Computed values

When undoped ZrV2O7 (Pa-3) is measured, the optical gap is 2.05 eV (ceramic, 298 K, UV-vis absorption). With HSEsol, we obtain for $\mathrm{Ir_{Zr}}$ in cubic zirconium vanadate (Pa$\bar{3}$) (1/4 substitution) a calculated largest spacing between adjacent energy levels near the Fermi level of 1.226 eV, a calculated highest occupied to lowest unoccupied eigenvalue gap of 0.938 eV, a total spin moment m$_{s}$ of the cell of 1 Bohr magnetons and a maximum site-projected spin moment of 0.529 Bohr magnetons.